Calculated properties

ordered Sn0.25Si0.75C (Amm2), uniaxial strain ε = -0.8% along [100]
functional: DFT (PBE)
average electron effective mass: 0.30 mₑ

Na2SrGeS4 (I-42m)
functional: MS2
remark: doubtful: it includes the strain energy of another functional's geometry
heat of formation: -1.3 eV per atom